Simulation summary

harmonic transition-state theory on rev-vdW-DF2 run on surface reaction IrCl(CO)3(ads) + BH2(ads) → Ir(CO)3(ads) + BH2Cl(ads) on Ir(111) (remark: this method missed its lab check on barriers; only an estimate, as no saddle converged; further bonds break past the saddle) finished: log10 of the forward rate constant in s⁻¹ at 200 °C, per site at unit coverages = 7.1, log10 of the forward rate constant in s⁻¹ at 300 °C, per site at unit coverages = 8.1, log10 of the forward rate constant in s⁻¹ at 400 °C, per site at unit coverages = 8.7, lg(k_rev/s⁻¹) at 300 °C, site-normalised, unit coverages = 8.0
harmonic transition-state theory on RPBE//rev-vdW-DF2 run on dissociation of adsorbed SiH2I2 into adsorbed SiHI2 and H on the Co/Si-terminated CoSi(100) surface (remark: an adsorbate has partly split; it probably has a faster way to split; an earlier saddle may be higher) finished: log10 of the forward rate constant in s⁻¹ at 200 °C = 6.6, log10 of the forward rate constant in s⁻¹ at 300 °C = 7.7, log10 of the forward rate constant in s⁻¹ at 400 °C = 8.5
harmonic transition-state theory on RPBE//rev-vdW-DF2 run on reaction MoH2Cp2* → MoH2(Cp)* + (Cp)* on Si-terminated tetragonal MoSi2(112) (remark: DFT didn't follow the whole path) finished: log10 of the forward rate constant in s⁻¹ at 200 °C = 0.9, log10 of the forward rate constant in s⁻¹ at 300 °C = 3.0, log10 of the forward rate constant in s⁻¹ at 400 °C = 4.5, log10 of the reaction probability per incident gas molecule at 300 °C = -14.1
harmonic transition-state theory on rev-vdW-DF2 run on reaction Pt(CH3)2(cod)* + H* → Pt(CH3)(cod)* + CH4* on Si-terminated PtSi(011) (axes b < a < c), cod: 1,5-cyclooctadiene (remark: this method missed its lab check on barriers) finished: log10 of the forward rate constant in s⁻¹ at 200 °C, per site at unit coverages = 3.9, log10 of the forward rate constant in s⁻¹ at 300 °C, per site at unit coverages = 5.4, log10 of the forward rate constant in s⁻¹ at 400 °C, per site at unit coverages = 6.5, lg(k_rev/s⁻¹) at 300 °C, site-normalised, unit coverages = 0.1
harmonic transition-state theory on RPBE//rev-vdW-DF2 run on reaction SiN* → N* + Si* on Ru/Si-terminated CsCl-type RuSi(110) (remark: the saddle has no imaginary mode on a rigid slab) finished: log10 of the forward rate constant in s⁻¹ at 200 °C = 0.5, log10 of the forward rate constant in s⁻¹ at 300 °C = 2.7, log10 of the forward rate constant in s⁻¹ at 400 °C = 4.2, lg(k_rev/s⁻¹) at 300 °C, site-normalised, unit coverages = 8.7
harmonic transition-state theory on r2SCAN+rVV10//rev-vdW-DF2 run on reaction Al(dmap)(CH3)2* → Al(dmap)(CH3)* + CH3* on Al-terminated θ-CuAl2(001), dmap: 1-dimethylamino-2-propoxide (remark: the same calculation in rev-vdW-DF2 missed its lab check on barriers) finished: log10 of the forward rate constant in s⁻¹ at 200 °C = 8.8, log10 of the forward rate constant in s⁻¹ at 300 °C = 9.4, log10 of the forward rate constant in s⁻¹ at 400 °C = 9.8, lg(k_rev/s⁻¹) at 300 °C, site-normalised, unit coverages = 8.4, log10 of the reaction probability per incident gas molecule at 300 °C = 0.0
harmonic transition-state theory on r2SCAN+rVV10//rev-vdW-DF2 run on reaction C6H6* → cyclo[CCHCHCHCHCH]* + H* on Si-terminated TiSi(210) (axes b < c < a) (remark: the same calculation in rev-vdW-DF2 missed its lab check on barriers) finished: log10 of the forward rate constant in s⁻¹ at 200 °C = 1.4, log10 of the forward rate constant in s⁻¹ at 300 °C = 3.4, log10 of the forward rate constant in s⁻¹ at 400 °C = 4.8, lg(k_rev/s⁻¹) at 300 °C, site-normalised, unit coverages = 4.5, log10 of the reaction probability per incident gas molecule at 300 °C = -6.3
harmonic transition-state theory on r2SCAN+rVV10//rev-vdW-DF2 run on cleavage of BH* to B* + H* on Mo(110) with a preadsorbed O adlayer of areal density 8.0 nm⁻², 1.12 nm² of surface per periodic cell (remark: the same calculation in rev-vdW-DF2 missed its lab check on clean surfaces' barriers; the barrier may be too high, as the path starts above the reactants' lowest state) finished: log10 of the forward rate constant in s⁻¹ at 200 °C = 8.4, log10 of the forward rate constant in s⁻¹ at 300 °C = 9.1, log10 of the forward rate constant in s⁻¹ at 400 °C = 9.7, lg(k_rev/s⁻¹) at 300 °C, site-normalised, unit coverages = 9.0
harmonic transition-state theory on RPBE//rev-vdW-DF2 run on elementary step CHCHCHCHCCHC* + O* → CHCCHCHCCHC* + OH* on Ru(10-11) finished: log10 of the forward rate constant in s⁻¹ at 200 °C, per site at unit coverages = -0.8, log10 of the forward rate constant in s⁻¹ at 300 °C, per site at unit coverages = 1.7, log10 of the forward rate constant in s⁻¹ at 400 °C, per site at unit coverages = 3.4, lg(k_rev/s⁻¹) at 300 °C, site-normalised, unit coverages = 2.8
harmonic transition-state theory on optB88-vdW//rev-vdW-DF2 run on N atom transfer from adsorbed (CH3)3CN to the Si-terminated (112) surface of tetragonal WSi2, leaving CH3C(CH3)CH3* (remark: the same calculation in rev-vdW-DF2 missed its lab check on barriers; the saddle is mainly another motion than the bond's breaking) finished: log10 of the forward rate constant in s⁻¹ at 200 °C = 0.7, log10 of the forward rate constant in s⁻¹ at 300 °C = 3.2, log10 of the forward rate constant in s⁻¹ at 400 °C = 4.9, lg(k_rev/s⁻¹) at 300 °C, site-normalised, unit coverages = -4.2
harmonic transition-state theory on r2SCAN+rVV10//rev-vdW-DF2 run on splitting of Co(CH2CHCH2)(CO)2* into Co(CO)2* + CH2CHCH2* on the mixed aluminum/cobalt-terminated CoAl(110) surface (remark: the same calculation in rev-vdW-DF2 missed its lab check on barriers; the energy of spin polarization is rev-vdW-DF2's; no saddle was found on the path; the slab's lower magnetic state isn't used) finished: log10 of the forward rate constant in s⁻¹ at 200 °C = 4.1, log10 of the forward rate constant in s⁻¹ at 300 °C = 5.8, log10 of the forward rate constant in s⁻¹ at 400 °C = 7.0, lg(k_rev/s⁻¹) at 300 °C, site-normalised, unit coverages = 5.1
harmonic transition-state theory on r2SCAN+rVV10//rev-vdW-DF2 run on reaction Rh(MeCp)* → Rh(cyclo[C(CH2)CHCHCHCH])* + H* on Rh(111) (remark: the same calculation in rev-vdW-DF2 missed its lab check on barriers; the slab's lower magnetic state isn't used) finished: log10 of the forward rate constant in s⁻¹ at 200 °C = 5.2, log10 of the forward rate constant in s⁻¹ at 300 °C = 6.5, log10 of the forward rate constant in s⁻¹ at 400 °C = 7.4, lg(k_rev/s⁻¹) at 300 °C, site-normalised, unit coverages = 2.8
harmonic transition-state theory on optB88-vdW//rev-vdW-DF2 run on AlHCl2(ads) → AlHCl(ads) + Cl(ads) on the Co(0001) surface (remark: the same calculation in rev-vdW-DF2 missed its lab check on barriers; a bond is so stretched that an adsorbate may be little more than its pieces; the path may not begin at the reactant's pose) finished: log10 of the forward rate constant in s⁻¹ at 200 °C = 12.3, log10 of the forward rate constant in s⁻¹ at 300 °C = 12.3, log10 of the forward rate constant in s⁻¹ at 400 °C = 12.3
harmonic transition-state theory on r2SCAN+rVV10//rev-vdW-DF2 run on Al(C2H5)3F* + TiF3* -> Al(C2H5)2F* + Ti(C2H5)F3* on γ-TiAl(110) with Al termination (remark: the same calculation in rev-vdW-DF2 missed its lab check on barriers; the energy of spin polarization is rev-vdW-DF2's; a lower minimum lies just before the saddle; the slab's lower magnetic state isn't used) finished: log10 of the forward rate constant in s⁻¹ at 200 °C, per site at unit coverages = 6.6, log10 of the forward rate constant in s⁻¹ at 300 °C, per site at unit coverages = 7.7, log10 of the forward rate constant in s⁻¹ at 400 °C, per site at unit coverages = 8.4
harmonic transition-state theory on RPBE//rev-vdW-DF2 run on the reaction dmap* → CH3N(CH3)CH2C(CH3)O* + H* on Cu(111), dmap: 1-dimethylamino-2-propoxide finished: log10 of the forward rate constant in s⁻¹ at 200 °C = 3.7, log10 of the forward rate constant in s⁻¹ at 300 °C = 5.4, log10 of the forward rate constant in s⁻¹ at 400 °C = 6.7, lg(k_rev/s⁻¹) at 300 °C, site-normalised, unit coverages = 6.1
harmonic transition-state theory on optB88-vdW//rev-vdW-DF2 run on the reaction CCHNC* → CHC* + CN* on Ni(111) (remark: the same calculation in rev-vdW-DF2 missed its lab check on barriers) finished: log10 of the forward rate constant in s⁻¹ at 200 °C = 2.6, log10 of the forward rate constant in s⁻¹ at 300 °C = 4.5, log10 of the forward rate constant in s⁻¹ at 400 °C = 5.9, lg(k_rev/s⁻¹) at 300 °C, site-normalised, unit coverages = 3.6
harmonic transition-state theory on r2SCAN+rVV10//rev-vdW-DF2 run on splitting of Al(CH3)Cl2* into AlCl2* + CH3* on the mixed aluminum/nickel-terminated NiAl(110) surface (remark: the same calculation in rev-vdW-DF2 missed its lab check on barriers) finished: log10 of the forward rate constant in s⁻¹ at 200 °C = 4.9, log10 of the forward rate constant in s⁻¹ at 300 °C = 6.2, log10 of the forward rate constant in s⁻¹ at 400 °C = 7.2, lg(k_rev/s⁻¹) at 300 °C, site-normalised, unit coverages = 8.6, log10 of the reaction probability per incident gas molecule at 300 °C = 0.0
harmonic transition-state theory on r2SCAN+rVV10//rev-vdW-DF2 run on the reaction NH3* → NH2* + H* on Ni-terminated δ-Ni2Si(100) (axes b < a < c) (remark: the same calculation in rev-vdW-DF2 missed its lab check on barriers) finished: log10 of the forward rate constant in s⁻¹ at 200 °C = -2.6, log10 of the forward rate constant in s⁻¹ at 300 °C = 0.0, log10 of the forward rate constant in s⁻¹ at 400 °C = 1.7, lg(k_rev/s⁻¹) at 300 °C, site-normalised, unit coverages = 0.8, log10 of the reaction probability per incident gas molecule at 300 °C = -4.0
harmonic transition-state theory on r2SCAN+rVV10//rev-vdW-DF2 run on reaction of adsorbed AlI with adsorbed H to give adsorbed Al and adsorbed HI on the Al/Ir-terminated (110) surface of IrAl (remark: the same calculation in rev-vdW-DF2 missed its lab check on barriers; probably too high; only an estimate, as no saddle converged) finished: log10 of the forward rate constant in s⁻¹ at 200 °C, per site at unit coverages = -15.7, log10 of the forward rate constant in s⁻¹ at 300 °C, per site at unit coverages = -10.5, log10 of the forward rate constant in s⁻¹ at 400 °C, per site at unit coverages = -6.9, lg(k_rev/s⁻¹) at 300 °C, site-normalised, unit coverages = 8.7
harmonic transition-state theory on rev-vdW-DF2 run on dissociation of adsorbed SiCl2F into adsorbed SiClF and Cl on the Ni/Si-terminated NiSi(111) surface (remark: this method missed its lab check on barriers) finished: log10 of the forward rate constant in s⁻¹ at 200 °C = 10.6, log10 of the forward rate constant in s⁻¹ at 300 °C = 10.9, log10 of the forward rate constant in s⁻¹ at 400 °C = 11.2, lg(k_rev/s⁻¹) at 300 °C, site-normalised, unit coverages = 6.0
harmonic transition-state theory on optB88-vdW//rev-vdW-DF2 run on formation of SiCl* and iPr-amd* from SiClN(C(CH3)(NCH(CH3)2))(CH(CH3)2)* on the CoSi2(110) surface terminated by Co and Si atoms, iPr-amd: N,N'-diisopropylacetamidinate (remark: the same calculation in rev-vdW-DF2 missed its lab check on barriers; no saddle, as the path falls straight to the products) finished: log10 of the forward rate constant in s⁻¹ at 200 °C = 9.0, log10 of the forward rate constant in s⁻¹ at 300 °C = 9.7, log10 of the forward rate constant in s⁻¹ at 400 °C = 10.1, lg(k_rev/s⁻¹) at 300 °C, site-normalised, unit coverages = 4.5
harmonic transition-state theory on RPBE//rev-vdW-DF2 run on SiH2I* -> SiH2* + I* on RhSi(011) with the MnP structure, Si-terminated, in the b < a < c setting finished: log10 of the forward rate constant in s⁻¹ at 200 °C = 11.6, log10 of the forward rate constant in s⁻¹ at 300 °C = 11.8, log10 of the forward rate constant in s⁻¹ at 400 °C = 11.9, lg(k_rev/s⁻¹) at 300 °C, site-normalised, unit coverages = 12.4
harmonic transition-state theory on rev-vdW-DF2 run on elementary step WO2(CH3)Cl* + H* → WO2Cl* + CH4* on W(110) (remark: this method missed its lab check on barriers; the saddle is only one stage's, and another may be higher; DFT didn't follow the whole path) finished: log10 of the forward rate constant in s⁻¹ at 200 °C, per site at unit coverages = -1.4, log10 of the forward rate constant in s⁻¹ at 300 °C, per site at unit coverages = 1.1, log10 of the forward rate constant in s⁻¹ at 400 °C, per site at unit coverages = 2.9, lg(k_rev/s⁻¹) at 300 °C, site-normalised, unit coverages = 1.9
harmonic transition-state theory on rev-vdW-DF2 run on H loss from N(CH3)2* to give CH3NCH2* and H* on the Si-terminated (210) facet of HfSi (axis convention b < c < a) (remark: this method missed its lab check on barriers) finished: log10 of the forward rate constant in s⁻¹ at 200 °C = 4.3, log10 of the forward rate constant in s⁻¹ at 300 °C = 5.6, log10 of the forward rate constant in s⁻¹ at 400 °C = 6.6, lg(k_rev/s⁻¹) at 300 °C, site-normalised, unit coverages = 7.6
harmonic transition-state theory on RPBE//rev-vdW-DF2 run on splitting of Ti(CH3)(NH3)Cl3* into Ti(NH3)Cl3* + CH3* on the mixed nitrogen/titanium-terminated TiN(100) surface finished: log10 of the forward rate constant in s⁻¹ at 200 °C = -0.6, log10 of the forward rate constant in s⁻¹ at 300 °C = 1.8, log10 of the forward rate constant in s⁻¹ at 400 °C = 3.4, lg(k_rev/s⁻¹) at 300 °C, site-normalised, unit coverages = 5.9
harmonic transition-state theory on RPBE//rev-vdW-DF2 run on dissociation of adsorbed CH3CH2CH3 into CH3CH2CH2* and H* on Si-terminated TaSi2(10-12) (remark: the reactant is unbound in this method, so this means little) finished: log10 of the forward rate constant in s⁻¹ at 200 °C = -3.6, log10 of the forward rate constant in s⁻¹ at 300 °C = -1.0, log10 of the forward rate constant in s⁻¹ at 400 °C = 0.8
harmonic transition-state theory on RPBE//rev-vdW-DF2 run on ligand dissociation step Al(N(CH3)2)(C2H5)_ads → Al(N(CH3)2)_ads + C2H5_ads on the Al-terminated Al3Ta(110) slab (remark: the saddle has no imaginary mode on a rigid slab) finished: log10 of the forward rate constant in s⁻¹ at 200 °C = 5.0, log10 of the forward rate constant in s⁻¹ at 300 °C = 6.6, log10 of the forward rate constant in s⁻¹ at 400 °C = 7.6, lg(k_rev/s⁻¹) at 300 °C, site-normalised, unit coverages = 12.6
harmonic transition-state theory on r2SCAN+rVV10//rev-vdW-DF2 run on reaction TiCpCl3* → Ti(cyclo[CCHCHCHCH])Cl3* + H* on Al-terminated Al3Ti(110) (remark: the same calculation in rev-vdW-DF2 missed its lab check on barriers; may include the slab's own magnetism) finished: log10 of the forward rate constant in s⁻¹ at 200 °C = 3.4, log10 of the forward rate constant in s⁻¹ at 300 °C = 4.9, log10 of the forward rate constant in s⁻¹ at 400 °C = 6.1, lg(k_rev/s⁻¹) at 300 °C, site-normalised, unit coverages = 2.6, log10 of the reaction probability per incident gas molecule at 300 °C = -2.5
harmonic transition-state theory on RPBE//rev-vdW-DF2 run on dissociation of adsorbed Al(CH3)2ClI into adsorbed Al(CH3)2I and Cl on the Al/Sc-terminated Al3Sc(111) surface finished: log10 of the forward rate constant in s⁻¹ at 200 °C = 8.1, log10 of the forward rate constant in s⁻¹ at 300 °C = 8.8, log10 of the forward rate constant in s⁻¹ at 400 °C = 9.3, lg(k_rev/s⁻¹) at 300 °C, site-normalised, unit coverages = 8.3
harmonic transition-state theory on optB88-vdW//rev-vdW-DF2 run on reaction Me-amd* → CH3NC(CH2)NCH3* + H* on Si-terminated IrSi(011) (axes b < a < c), Me-amd: N,N'-dimethylacetamidinate (remark: the same calculation in rev-vdW-DF2 missed its lab check on barriers) finished: log10 of the forward rate constant in s⁻¹ at 200 °C = 1.3, log10 of the forward rate constant in s⁻¹ at 300 °C = 3.3, log10 of the forward rate constant in s⁻¹ at 400 °C = 4.7, lg(k_rev/s⁻¹) at 300 °C, site-normalised, unit coverages = 9.5
harmonic transition-state theory on optB88-vdW//rev-vdW-DF2 run on reaction cyclo[CH2CH2CH2CH2CHCH]* → cyclo[CH2CH2CH2CHCHCH]* + H* on Si-terminated Mo3Si(110) (remark: the same calculation in rev-vdW-DF2 missed its lab check on barriers) finished: log10 of the forward rate constant in s⁻¹ at 200 °C = 6.9, log10 of the forward rate constant in s⁻¹ at 300 °C = 7.7, log10 of the forward rate constant in s⁻¹ at 400 °C = 8.3, lg(k_rev/s⁻¹) at 300 °C, site-normalised, unit coverages = 8.4, log10 of the reaction probability per incident gas molecule at 300 °C = -2.9
harmonic transition-state theory on rev-vdW-DF2 run on CHC(ads) → C2(ads) + H(ads) on the Pt(111) surface (remark: this method missed its lab check on barriers) finished: log10 of the forward rate constant in s⁻¹ at 200 °C = -1.7, log10 of the forward rate constant in s⁻¹ at 300 °C = 1.0, log10 of the forward rate constant in s⁻¹ at 400 °C = 2.8, lg(k_rev/s⁻¹) at 300 °C, site-normalised, unit coverages = 7.0